Calculated properties

formula & method & remark & E$_{seg}$ relative to the same defect in bulk TiN (negative = bound) [eV] \\
\hline
diffusion of the pair of substitutional C and a vacancy on N sites along the Σ5 (210)[001] symmetric tilt grain boundary in rock-salt TiN & RPBE & not checked against measurements & -0.03 \\